First-principles data

crystal, symmetry, system, functional, CBM effective mass [mₑ]
AlScBaB₂O₇, "R3, #146", -, PBE, 0.58
MoSeTe, "R3m, #160", -, r²SCAN, 0.49
BiSbSTe2, R3m, "sheet, 2 layers", PBE+D3(BJ), 0.11
LaAsI6, R3, -, LDA, 1.47
3R-WS2, R3m, "sheet, 1 layer", revTPSS, 0.30
YSiGeTaO8, I-4m2, -, PBE, 1.81
AgScP₂S₆, "P3̄1c, #163", "ultrathin sheet, 2-layer slab", r²SCAN+D3(BJ), 2.91
CaH₂O₂, "P3̄m1, #164", -, r²SCAN+D3(BJ), 0.49
ordered Sc₀.₆Al₀.₄N, "I4/mmm, #139", -, r²SCAN, 0.26
In6TeSSe4, Cm, "sheet, 1 layer", r²SCAN+D4, 0.21
ordered GeS₀.₅Se₀.₅, "P2₁/m, #11", -, PBE, 0.26
alpha-MoHg₂O₄, -, "ultrathin sheet, 1 ML", r²SCAN+rVV10, 0.51